* TiMnPb in P6₃/mmc: r²SCAN+rVV10 (remark: doubtful) mean atomic volume 18.6 Å^3/atom
* CaPtBi₂ in P6̄m2: BEEF-vdW mean atomic volume 30.3 Å^3/atom